Relaxed structures from a DFT study of Si2Cl6 adsorbed on Si-terminated CoSi2(111) precovered with 2.7 Me-amd per nm²

They can include metastable forms and reference structures, such as a clean host or a free molecule. Learned potentials proposed many of the starting structures, and made any amorphous part.

A slab (C16Cl6Co48H36N8Si98), relaxed in rev-vdW-DF2 with the first 72 atoms held:
212
Lattice="13.1029 0 0 -6.5515 11.3475 0 0 0 32.5" pbc="T T F"
Si 4.368 0 6
Si 10.919 0 6
Si 1.092 1.891 6
Si 7.643 1.891 6
Si -2.184 3.783 6
Si 4.368 3.783 6
Si 1.092 5.674 6
Si 7.643 5.674 6
Si -2.184 7.565 6
Si 4.368 7.565 6
Si -5.46 9.456 6
Si 1.092 9.456 6
Co 2.184 0 6.772
Co 8.735 0 6.772
Co -1.092 1.891 6.772
Co 5.46 1.891 6.772
Co 2.184 3.783 6.772
Co 8.735 3.783 6.772
Co -1.092 5.674 6.772
Co 5.459 5.674 6.772
Co -4.368 7.565 6.772
Co 2.184 7.565 6.772
Co -1.092 9.456 6.772
Co 5.459 9.456 6.772
Si 0 0 7.544
Si 6.551 0 7.544
Si 3.276 1.891 7.544
Si 9.827 1.891 7.544
Si 0 3.783 7.544
Si 6.551 3.783 7.544
Si -3.276 5.674 7.544
Si 3.276 5.674 7.544
Si 0 7.565 7.544
Si 6.551 7.565 7.544
Si -3.276 9.456 7.544
Si 3.276 9.456 7.544
Si 2.184 0 9.088
Si 8.735 0 9.088
Si -1.092 1.891 9.088
Si 5.46 1.891 9.088
Si 2.184 3.783 9.088
Si 8.735 3.783 9.088
Si -1.092 5.674 9.088
Si 5.459 5.674 9.088
Si -4.368 7.565 9.088
Si 2.184 7.565 9.088
Si -1.092 9.456 9.088
Si 5.459 9.456 9.088
Co 0 0 9.861
Co 6.551 0 9.861
Co 3.276 1.891 9.861
Co 9.827 1.891 9.861
Co 0 3.783 9.861
Co 6.551 3.783 9.861
Co -3.276 5.674 9.861
Co 3.276 5.674 9.861
Co 0 7.565 9.861
Co 6.551 7.565 9.861
Co -3.276 9.456 9.861
Co 3.276 9.456 9.861
Si 4.368 0 10.633
Si 10.919 0 10.633
Si 1.092 1.891 10.633
Si 7.643 1.891 10.633
Si -2.184 3.783 10.633
Si 4.368 3.783 10.633
Si 1.092 5.674 10.633
Si 7.643 5.674 10.633
Si -2.184 7.565 10.633
Si 4.368 7.565 10.633
Si -5.46 9.456 10.633
Si 1.092 9.456 10.633
Si 0.018 0.015 12.177
Si 6.561 0.008 12.177
Si 3.3 1.883 12.171
Si 9.824 1.88 12.176
Si -0.018 3.787 12.169
Si 6.527 3.783 12.182
Si -3.272 5.7 12.182
Si 3.285 5.686 12.173
Si 0.01 7.552 12.181
Si 6.556 7.551 12.174
Si -3.273 9.458 12.176
Si 3.259 9.459 12.179
Co 1.117 1.931 12.946
Co 7.642 1.902 12.944
Co 10.886 3.794 12.94
Co 1.104 5.643 12.942
Co 7.644 5.658 12.944
Co 4.386 7.582 12.948
Co 7.635 9.444 12.922
Co 4.384 11.336 12.936
Co 4.338 3.794 12.965
Co -2.166 7.595 12.967
Co 1.067 9.457 12.968
Co -2.161 11.325 12.97
Si 2.183 0.001 13.631
Si -1.089 1.899 13.636
Si 8.743 0.006 13.685
Si 5.457 1.898 13.682
Si -1.09 5.67 13.683
Si 5.455 5.676 13.712
Si 2.19 7.562 13.654
Si 8.732 7.555 13.703
Si 5.469 9.465 13.741
Si 2.193 3.789 13.787
Si 8.716 3.774 13.756
Si -1.079 9.462 13.812
Si 1.159 1.93 15.247
Si 10.847 3.774 15.222
Si 1.113 5.636 15.229
Si 7.649 5.627 15.228
Si 4.39 7.62 15.237
Si 7.63 9.419 15.2
Si 4.398 11.321 15.246
Si 7.646 1.899 15.264
Si 4.323 3.779 15.274
Si -2.156 7.604 15.255
Si 1.054 9.499 15.299
Si -2.129 11.299 15.296
Co -1.065 1.893 15.901
Co 2.167 7.583 15.919
Co -4.34 11.316 15.886
Co 8.771 0.01 15.966
Co 5.444 1.872 15.957
Co -1.104 5.661 15.99
Co 5.452 5.691 16.03
Co 8.731 7.519 16.027
Co 5.506 9.482 16.139
Co 8.684 3.769 16.154
Co 2.19 3.812 16.314
Co -1.082 9.449 16.374
Si 0.067 0.089 16.536
Si 6.436 3.746 16.636
Si -0.105 3.768 16.557
Si 3.319 5.791 16.608
Si 0.059 7.471 16.575
Si -3.371 9.44 16.566
Si 3.285 1.833 16.706
Si 9.853 1.87 16.663
Si -3.229 5.689 16.659
Si 6.572 7.506 16.676
Si 3.282 9.475 16.678
Si 6.614 0.061 16.758
N 9.203 4.487 18.035
N 5.906 8.729 18.044
N 1.903 3.814 18.318
H 7.51 5.708 18.335
H 1.093 5.754 18.336
H -5.254 9.51 18.285
N 10.266 2.438 18.425
H -2.232 7.565 18.375
N 3.602 8.864 18.447
N -1.099 9.331 18.408
N 2.922 1.758 18.505
H -2.74 11.236 18.597
N 0.045 11.317 18.59
H 7.52 1.829 18.666
C 10.067 3.684 18.791
C 4.782 8.43 18.825
H 1.579 9.132 18.814
H 10.891 0.506 18.871
C 8.257 5.18 18.943
C 6.973 9.285 18.907
C 1.391 4.973 19.046
C 2.235 2.765 19.066
C -1.74 8.219 19.106
H -0.997 1.748 19.242
C -0.522 10.248 19.178
C 3.316 0.592 19.277
C 11.029 1.521 19.274
C 2.446 8.699 19.326
C 7.266 1.009 19.355
H 6.622 10.22 19.382
H 2.228 7.64 19.526
H 7.74 4.439 19.575
H 8.768 5.919 19.582
H 2.446 0.067 19.711
H 0.509 4.737 19.665
H 2.175 5.389 19.71
H -1.008 7.605 19.666
H 7.29 8.572 19.687
H 8.203 0.646 19.816
H -2.195 5.343 19.842
H -2.515 8.569 19.816
C -2.366 4.269 19.999
H 4.019 0.861 20.084
H 6.614 1.424 20.141
H 5.891 7.087 20.083
C 4.941 7.633 20.087
H -1.396 3.785 20.171
Cl 5.08 3.936 20.179
H 4.126 6.899 20.167
H 10.662 1.558 20.314
H 2.616 9.224 20.282
C 1.818 2.689 20.512
H 0.719 2.623 20.579
C -0.501 10.1 20.678
H 10.134 4.146 20.913
H 2.24 1.821 21.023
H 4.905 8.266 20.991
H -0.103 9.114 20.965
H 2.111 3.593 21.064
H -1.521 10.16 21.091
H 0.108 10.871 21.161
Si 5.054 3.887 22.224
Cl 7.937 6.095 22.495
Cl 8.422 2.762 22.582
Cl 4.527 2.014 22.916
Cl 3.72 5.284 22.952
Si 7.169 4.301 23.145
Cl 7.04 4.334 25.193

A slab (C16Cl6Co48H36N8Si98), relaxed in rev-vdW-DF2 with the first 72 atoms held:
212
Lattice="13.1029 0 0 -6.5515 11.3475 0 0 0 32.5" pbc="T T F"
Si 4.368 0 6
Si 10.919 0 6
Si 1.092 1.891 6
Si 7.643 1.891 6
Si -2.184 3.783 6
Si 4.368 3.783 6
Si 1.092 5.674 6
Si 7.643 5.674 6
Si -2.184 7.565 6
Si 4.368 7.565 6
Si -5.46 9.456 6
Si 1.092 9.456 6
Co 2.184 0 6.772
Co 8.735 0 6.772
Co -1.092 1.891 6.772
Co 5.46 1.891 6.772
Co 2.184 3.783 6.772
Co 8.735 3.783 6.772
Co -1.092 5.674 6.772
Co 5.459 5.674 6.772
Co -4.368 7.565 6.772
Co 2.184 7.565 6.772
Co -1.092 9.456 6.772
Co 5.459 9.456 6.772
Si 0 0 7.544
Si 6.551 0 7.544
Si 3.276 1.891 7.544
Si 9.827 1.891 7.544
Si 0 3.783 7.544
Si 6.551 3.783 7.544
Si -3.276 5.674 7.544
Si 3.276 5.674 7.544
Si 0 7.565 7.544
Si 6.551 7.565 7.544
Si -3.276 9.456 7.544
Si 3.276 9.456 7.544
Si 2.184 0 9.088
Si 8.735 0 9.088
Si -1.092 1.891 9.088
Si 5.46 1.891 9.088
Si 2.184 3.783 9.088
Si 8.735 3.783 9.088
Si -1.092 5.674 9.088
Si 5.459 5.674 9.088
Si -4.368 7.565 9.088
Si 2.184 7.565 9.088
Si -1.092 9.456 9.088
Si 5.459 9.456 9.088
Co 0 0 9.861
Co 6.551 0 9.861
Co 3.276 1.891 9.861
Co 9.827 1.891 9.861
Co 0 3.783 9.861
Co 6.551 3.783 9.861
Co -3.276 5.674 9.861
Co 3.276 5.674 9.861
Co 0 7.565 9.861
Co 6.551 7.565 9.861
Co -3.276 9.456 9.861
Co 3.276 9.456 9.861
Si 4.368 0 10.633
Si 10.919 0 10.633
Si 1.092 1.891 10.633
Si 7.643 1.891 10.633
Si -2.184 3.783 10.633
Si 4.368 3.783 10.633
Si 1.092 5.674 10.633
Si 7.643 5.674 10.633
Si -2.184 7.565 10.633
Si 4.368 7.565 10.633
Si -5.46 9.456 10.633
Si 1.092 9.456 10.633
Si 0.016 0.018 12.175
Si 6.564 0.018 12.178
Si 3.299 1.884 12.171
Si 9.823 1.881 12.172
Si -0.033 3.784 12.171
Si 6.525 3.78 12.18
Si -3.273 5.699 12.179
Si 3.284 5.685 12.171
Si 0.009 7.55 12.178
Si 6.564 7.539 12.179
Si -3.274 9.463 12.174
Si 3.262 9.456 12.175
Co 1.114 1.933 12.944
Co 1.101 5.637 12.938
Co 4.389 7.578 12.945
Co 7.633 9.449 12.916
Co 4.383 11.336 12.936
Co 7.647 1.916 12.968
Co 4.338 3.795 12.965
Co 10.87 3.792 12.954
Co 7.653 5.638 12.966
Co -2.169 7.597 12.952
Co 1.066 9.453 12.959
Co -2.16 11.33 12.971
Si 2.185 0.005 13.634
Si -1.092 1.897 13.638
Si 2.189 7.558 13.645
Si 8.741 0.002 13.658
Si 5.456 1.901 13.684
Si -1.095 5.673 13.671
Si 5.454 5.673 13.712
Si 8.729 7.561 13.686
Si 5.467 9.463 13.734
Si 2.193 3.786 13.785
Si 8.72 3.767 13.807
Si -1.083 9.464 13.798
Si 1.163 1.931 15.247
Si 1.11 5.624 15.222
Si -2.171 7.605 15.235
Si 4.391 7.613 15.233
Si 7.623 9.437 15.191
Si 4.399 11.321 15.246
Si 7.667 1.908 15.302
Si 4.316 3.779 15.274
Si 10.837 3.754 15.251
Si 7.648 5.595 15.26
Si 1.044 9.48 15.286
Si -2.123 11.31 15.299
Co -1.062 1.891 15.901
Co 2.163 7.567 15.909
Co -4.333 11.327 15.892
Co 2.211 11.336 15.921
Co 5.46 1.887 15.957
Co -1.108 5.659 15.968
Co 5.45 5.686 16.033
Co 8.705 7.539 15.997
Co 5.505 9.484 16.129
Co 2.182 3.808 16.321
Co -1.092 9.431 16.345
Co 8.721 3.764 16.351
Si 0.073 0.089 16.541
Si -0.111 3.766 16.556
Si -3.232 5.741 16.564
Si 3.317 5.783 16.611
Si 0.056 7.466 16.554
Si -3.377 9.444 16.559
Si 3.275 9.458 16.648
Si 6.605 0.041 16.73
Si 3.298 1.842 16.716
Si 9.883 1.815 16.692
Si 6.423 3.764 16.667
Si 6.565 7.503 16.672
N 5.895 8.726 18.029
N 1.9 3.82 18.327
H 1.076 5.754 18.338
H -2.236 7.515 18.347
H -5.265 9.504 18.287
N 8.911 3.955 18.367
N 3.587 8.85 18.418
N -1.116 9.293 18.376
N 2.949 1.78 18.519
N 10.126 2.005 18.494
H 7.542 5.544 18.476
H 10.941 0.101 18.596
H -2.703 11.264 18.621
N 0.009 11.291 18.558
H 7.383 1.848 18.65
C 4.766 8.418 18.799
H 1.572 9.155 18.799
C 6.963 9.264 18.906
C 1.286 4.939 19.042
C 2.236 2.774 19.074
C 9.667 3.126 19.08
C 8.293 5.053 19.112
C -1.746 8.173 19.074
C -0.553 10.218 19.145
C 10.858 0.993 19.235
C 3.329 0.61 19.291
C 7.104 1.041 19.34
C 2.43 8.69 19.297
H 9.027 5.825 19.413
H 6.613 10.186 19.403
H 11.885 1.316 19.483
H 0.329 4.664 19.522
H 2.19 7.631 19.471
H -1.009 7.562 19.63
H 2.451 0.074 19.694
H 7.28 8.531 19.667
H 1.968 5.328 19.824
H -2.52 8.519 19.787
H 8.003 0.742 19.908
H 6.355 1.447 20.038
H 7.784 4.684 20.018
H 5.851 7.033 20.022
H 4.005 0.876 20.123
C 4.924 7.618 20.056
H 10.332 0.703 20.162
H 4.082 6.92 20.168
H 2.616 9.189 20.264
H 0.676 2.602 20.529
C 1.777 2.678 20.505
C 10.01 3.418 20.517
Cl 5.041 3.962 20.621
H 10.258 4.482 20.64
C -0.54 10.076 20.646
H 10.866 2.823 20.854
H -0.143 9.092 20.937
H 2.191 1.808 21.022
H 4.949 8.257 20.956
H 2.047 3.575 21.078
H -1.561 10.136 21.055
H 0.066 10.85 21.127
H 9.161 3.203 21.188
Cl 7.669 6.567 22.528
Si 5.448 3.711 22.612
Cl 6.954 2.325 22.853
Cl 3.787 3.034 23.618
Si 6.143 5.718 23.61
Cl 4.553 7.018 23.695
Cl 6.794 5.337 25.518

A slab (C16Cl6Co48H36N8Si98), relaxed in rev-vdW-DF2 with the first 72 atoms held:
212
Lattice="13.1029 0 0 -6.5515 11.3475 0 0 0 32.5" pbc="T T F"
Si 4.368 0 6
Si 10.919 0 6
Si 1.092 1.891 6
Si 7.643 1.891 6
Si -2.184 3.783 6
Si 4.368 3.783 6
Si 1.092 5.674 6
Si 7.643 5.674 6
Si -2.184 7.565 6
Si 4.368 7.565 6
Si -5.46 9.456 6
Si 1.092 9.456 6
Co 2.184 0 6.772
Co 8.735 0 6.772
Co -1.092 1.891 6.772
Co 5.46 1.891 6.772
Co 2.184 3.783 6.772
Co 8.735 3.783 6.772
Co -1.092 5.674 6.772
Co 5.459 5.674 6.772
Co -4.368 7.565 6.772
Co 2.184 7.565 6.772
Co -1.092 9.456 6.772
Co 5.459 9.456 6.772
Si 0 0 7.544
Si 6.551 0 7.544
Si 3.276 1.891 7.544
Si 9.827 1.891 7.544
Si 0 3.783 7.544
Si 6.551 3.783 7.544
Si -3.276 5.674 7.544
Si 3.276 5.674 7.544
Si 0 7.565 7.544
Si 6.551 7.565 7.544
Si -3.276 9.456 7.544
Si 3.276 9.456 7.544
Si 2.184 0 9.088
Si 8.735 0 9.088
Si -1.092 1.891 9.088
Si 5.46 1.891 9.088
Si 2.184 3.783 9.088
Si 8.735 3.783 9.088
Si -1.092 5.674 9.088
Si 5.459 5.674 9.088
Si -4.368 7.565 9.088
Si 2.184 7.565 9.088
Si -1.092 9.456 9.088
Si 5.459 9.456 9.088
Co 0 0 9.861
Co 6.551 0 9.861
Co 3.276 1.891 9.861
Co 9.827 1.891 9.861
Co 0 3.783 9.861
Co 6.551 3.783 9.861
Co -3.276 5.674 9.861
Co 3.276 5.674 9.861
Co 0 7.565 9.861
Co 6.551 7.565 9.861
Co -3.276 9.456 9.861
Co 3.276 9.456 9.861
Si 4.368 0 10.633
Si 10.919 0 10.633
Si 1.092 1.891 10.633
Si 7.643 1.891 10.633
Si -2.184 3.783 10.633
Si 4.368 3.783 10.633
Si 1.092 5.674 10.633
Si 7.643 5.674 10.633
Si -2.184 7.565 10.633
Si 4.368 7.565 10.633
Si -5.46 9.456 10.633
Si 1.092 9.456 10.633
Si 0.011 0.012 12.175
Si 6.564 0.023 12.18
Si 3.298 1.884 12.174
Si 9.826 1.883 12.175
Si -0.033 3.785 12.173
Si 6.538 3.781 12.178
Si -3.265 5.695 12.183
Si 3.282 5.687 12.173
Si 6.569 7.539 12.179
Si 0.001 7.561 12.177
Si -3.272 9.46 12.177
Si 3.262 9.459 12.175
Co 1.107 1.924 12.933
Co 4.352 3.795 12.942
Co 1.09 5.655 12.921
Co 4.392 7.583 12.943
Co 7.633 9.448 12.921
Co 4.381 11.338 12.94
Co 7.648 1.918 12.973
Co 10.876 3.789 12.971
Co 7.664 5.638 12.966
Co -2.168 7.591 12.962
Co 1.064 9.459 12.957
Co -2.16 11.331 12.973
Si 2.183 0.006 13.636
Si 2.188 7.561 13.638
Si 8.741 0.004 13.659
Si -1.088 1.894 13.654
Si 5.455 1.903 13.694
Si 2.191 3.794 13.74
Si -1.09 5.67 13.696
Si 5.46 5.677 13.7
Si 8.733 7.562 13.696
Si 5.467 9.467 13.74
Si 8.725 3.764 13.819
Si -1.086 9.461 13.802
Si 1.144 1.93 15.22
Si 4.336 3.797 15.236
Si 1.091 5.635 15.199
Si -2.169 7.585 15.247
Si 4.391 7.612 15.232
Si 7.622 9.44 15.198
Si 7.659 1.911 15.309
Si 10.838 3.749 15.274
Si 7.665 5.597 15.262
Si 1.042 9.477 15.283
Si -2.119 11.31 15.3
Si 4.393 11.33 15.251
Co -1.059 1.896 15.929
Co 2.163 7.567 15.898
Co -4.331 11.33 15.896
Co 2.197 11.335 15.923
Co 5.452 1.898 15.977
Co -1.097 5.629 16.012
Co 5.469 5.697 16.015
Co 8.713 7.541 16.011
Co 5.497 9.489 16.136
Co 2.197 3.828 16.151
Co -1.094 9.421 16.34
Co 8.719 3.763 16.373
Si 0.075 0.092 16.55
Si -3.227 5.738 16.599
Si 3.328 5.768 16.583
Si 0.059 7.463 16.553
Si -3.378 9.453 16.568
Si 3.265 9.457 16.643
Si 6.59 0.039 16.733
Si 9.875 1.812 16.701
Si 3.284 1.888 16.661
Si -0.066 3.743 16.668
Si 6.413 3.779 16.671
Si 6.568 7.511 16.674
N 1.347 3.773 18.042
N 5.87 8.73 18.034
H 1.02 5.842 18.261
H -2.234 7.485 18.345
H -5.288 9.494 18.296
N 2.617 1.842 18.431
N 8.851 3.905 18.395
N 3.559 8.846 18.412
N -1.17 9.298 18.375
H 10.936 0.07 18.535
N 10.043 1.941 18.516
H 7.599 5.591 18.457
H 7.295 1.87 18.649
N -0.067 11.309 18.56
H 3.888 0.245 18.803
C 1.669 2.662 18.825
C 4.739 8.419 18.8
H 1.544 9.17 18.793
C 1.236 4.976 18.9
C 6.938 9.259 18.914
C 9.54 3.032 19.123
C 8.238 5.011 19.135
C -1.784 8.17 19.073
C -0.652 10.246 19.145
C 3.049 0.748 19.299
C 10.661 0.853 19.255
C 6.96 1.089 19.343
C 2.396 8.684 19.284
H 2.251 0.006 19.449
H 2.19 5.144 19.43
H 2.143 7.625 19.438
H 6.588 10.181 19.414
H 0.415 4.893 19.632
H 8.994 5.702 19.555
H -1.041 7.591 19.656
H 7.25 8.524 19.676
H 11.582 1.164 19.772
H -2.586 8.499 19.762
H 9.967 0.412 19.995
H 7.804 0.814 20
H 6.155 1.521 19.959
H 7.607 4.64 19.962
H 5.804 7.007 20.006
C 0.945 2.438 20.12
H -0.043 2.914 20.087
C 4.899 7.624 20.059
H 4.036 6.959 20.203
H 3.375 1.14 20.277
H 0.812 1.363 20.304
H 2.583 9.162 20.262
Cl 4.757 3.953 20.461
C 9.747 3.243 20.6
C -0.708 10.143 20.649
H 10.152 4.25 20.788
H 10.437 2.507 21.026
H 1.498 2.854 20.979
H 4.972 8.27 20.952
H -0.301 9.178 20.985
H -1.75 10.186 21.007
H -0.147 10.944 21.139
H 8.795 3.176 21.15
Si 4.987 3.655 22.478
Cl 7.306 6.433 22.671
Cl 6.463 2.254 22.817
Cl 3.229 2.955 23.303
Si 5.653 5.616 23.589
Cl 4.105 6.972 23.571
Cl 6.108 5.162 25.539

A slab (C16Cl6Co48H36N8Si98), relaxed in rev-vdW-DF2 with the first 72 atoms held:
212
Lattice="13.1029 0 0 -6.5515 11.3475 0 0 0 32.5" pbc="T T F"
Si 4.368 0 6
Si 10.919 0 6
Si 1.092 1.891 6
Si 7.643 1.891 6
Si -2.184 3.783 6
Si 4.368 3.783 6
Si 1.092 5.674 6
Si 7.643 5.674 6
Si -2.184 7.565 6
Si 4.368 7.565 6
Si -5.46 9.456 6
Si 1.092 9.456 6
Co 2.184 0 6.772
Co 8.735 0 6.772
Co -1.092 1.891 6.772
Co 5.46 1.891 6.772
Co 2.184 3.783 6.772
Co 8.735 3.783 6.772
Co -1.092 5.674 6.772
Co 5.459 5.674 6.772
Co -4.368 7.565 6.772
Co 2.184 7.565 6.772
Co -1.092 9.456 6.772
Co 5.459 9.456 6.772
Si 0 0 7.544
Si 6.551 0 7.544
Si 3.276 1.891 7.544
Si 9.827 1.891 7.544
Si 0 3.783 7.544
Si 6.551 3.783 7.544
Si -3.276 5.674 7.544
Si 3.276 5.674 7.544
Si 0 7.565 7.544
Si 6.551 7.565 7.544
Si -3.276 9.456 7.544
Si 3.276 9.456 7.544
Si 2.184 0 9.088
Si 8.735 0 9.088
Si -1.092 1.891 9.088
Si 5.46 1.891 9.088
Si 2.184 3.783 9.088
Si 8.735 3.783 9.088
Si -1.092 5.674 9.088
Si 5.459 5.674 9.088
Si -4.368 7.565 9.088
Si 2.184 7.565 9.088
Si -1.092 9.456 9.088
Si 5.459 9.456 9.088
Co 0 0 9.861
Co 6.551 0 9.861
Co 3.276 1.891 9.861
Co 9.827 1.891 9.861
Co 0 3.783 9.861
Co 6.551 3.783 9.861
Co -3.276 5.674 9.861
Co 3.276 5.674 9.861
Co 0 7.565 9.861
Co 6.551 7.565 9.861
Co -3.276 9.456 9.861
Co 3.276 9.456 9.861
Si 4.368 0 10.633
Si 10.919 0 10.633
Si 1.092 1.891 10.633
Si 7.643 1.891 10.633
Si -2.184 3.783 10.633
Si 4.368 3.783 10.633
Si 1.092 5.674 10.633
Si 7.643 5.674 10.633
Si -2.184 7.565 10.633
Si 4.368 7.565 10.633
Si -5.46 9.456 10.633
Si 1.092 9.456 10.633
Si 0.015 0.017 12.175
Si 6.565 0.019 12.178
Si 3.3 1.885 12.171
Si 9.823 1.88 12.172
Si -0.034 3.784 12.171
Si 6.527 3.78 12.179
Si -3.273 5.7 12.18
Si 3.285 5.684 12.172
Si 6.564 7.538 12.178
Si 0.009 7.551 12.178
Si -3.273 9.463 12.173
Si 3.262 9.456 12.175
Co 1.114 1.933 12.941
Co 1.101 5.638 12.936
Co 4.39 7.578 12.946
Co 7.632 9.448 12.915
Co 4.383 11.336 12.937
Co 7.648 1.916 12.97
Co 4.34 3.795 12.964
Co 10.869 3.793 12.954
Co 7.654 5.638 12.966
Co -2.168 7.599 12.955
Co 1.066 9.453 12.959
Co -2.159 11.331 12.971
Si 2.184 0.005 13.627
Si -1.092 1.897 13.636
Si 2.19 7.558 13.644
Si 8.741 0.002 13.659
Si 5.456 1.901 13.687
Si -1.094 5.673 13.671
Si 5.455 5.674 13.714
Si 8.729 7.561 13.687
Si 5.467 9.462 13.736
Si 2.194 3.787 13.781
Si 8.72 3.767 13.808
Si -1.082 9.465 13.799
Si 1.162 1.93 15.241
Si 1.11 5.625 15.22
Si -2.168 7.607 15.237
Si 4.391 7.612 15.235
Si 7.621 9.435 15.19
Si 4.397 11.319 15.248
Si 7.667 1.908 15.305
Si 4.32 3.782 15.273
Si 10.837 3.755 15.25
Si 7.649 5.596 15.262
Si 1.043 9.48 15.287
Si -2.119 11.311 15.3
Co -1.062 1.891 15.898
Co 2.163 7.566 15.906
Co -4.333 11.324 15.881
Co 2.208 11.334 15.924
Co 5.462 1.889 15.961
Co -1.108 5.659 15.969
Co 5.452 5.687 16.036
Co 8.706 7.54 15.999
Co 5.505 9.483 16.131
Co 2.183 3.808 16.306
Co 8.725 3.766 16.355
Co -1.088 9.436 16.356
Si 0.074 0.089 16.534
Si -0.11 3.765 16.553
Si -3.231 5.742 16.564
Si 3.316 5.782 16.611
Si 0.056 7.467 16.555
Si -3.374 9.445 16.555
Si 6.606 0.047 16.745
Si 3.296 1.843 16.703
Si 9.88 1.813 16.687
Si 6.427 3.766 16.671
Si 6.565 7.505 16.678
Si 3.275 9.454 16.65
N 5.897 8.744 18.041
N 1.858 3.799 18.303
H 1.062 5.744 18.327
H -2.24 7.528 18.349
H -5.262 9.526 18.268
N 8.928 3.957 18.374
N 3.587 8.855 18.422
N -1.11 9.299 18.385
N 2.914 1.762 18.497
N 10.126 1.995 18.486
H 7.543 5.529 18.49
H 10.921 0.083 18.601
H -2.703 11.263 18.6
N 0.006 11.301 18.576
H 7.347 1.873 18.685
C 4.772 8.451 18.819
H 1.564 9.129 18.786
C 6.979 9.279 18.901
C 2.186 2.747 19.047
C 1.281 4.931 19.029
C 9.682 3.119 19.077
C 8.315 5.063 19.117
C -1.738 8.175 19.078
C 10.862 0.985 19.227
C -0.549 10.222 19.157
C 3.307 0.595 19.269
C 2.428 8.688 19.297
C 7.104 1.046 19.366
H 11.898 1.302 19.447
H 9.047 5.851 19.377
H 6.635 10.198 19.409
H 0.333 4.675 19.538
H 2.206 7.628 19.486
H -0.998 7.552 19.617
H 2.435 0.04 19.657
H 7.315 8.545 19.652
H 1.993 5.309 19.786
H -2.5 8.517 19.804
H 8.025 0.752 19.899
H 7.834 4.706 20.042
H 3.967 0.87 20.109
H 6.369 1.425 20.096
H 5.869 7.137 20.116
C 4.932 7.707 20.111
H 10.354 0.72 20.171
H 4.099 7.002 20.242
Cl 4.998 4.061 20.299
H 2.596 9.205 20.258
C 1.713 2.645 20.474
H 0.611 2.674 20.497
C 10.055 3.372 20.515
H 11.07 3.003 20.713
C -0.531 10.071 20.658
H 10.022 4.44 20.757
H -0.163 9.073 20.942
H 2.045 1.725 20.96
H 4.932 8.386 20.981
H 2.062 3.498 21.074
H -1.548 10.162 21.074
H 0.101 10.822 21.14
H 9.373 2.849 21.206
Si 5.188 3.793 22.319
Cl 2.309 5.991 22.695
Cl 4.476 1.941 22.872
Cl 7.173 3.882 22.86
Si 4.086 5.45 23.581
Cl 5.275 7.12 23.732
Cl 3.694 4.733 25.463
